Simulation summary

HSE06 predicts that Se incorporated on the As sublattice in tetragonal Ag<sub>2</sub>ZnAsS<sub>4</sub> (I-4) (1 out of 4) (remark: doubtful: it includes the strain energy of another functional's geometry) has a substitution energy E<sub>sub</sub> of 1.2 eV.

MACE-MPA-0 (machine-learned potential) predicts that cubic ScCo<sub>2</sub>Al (Pm-3m) has a compression modulus of 154 GPa.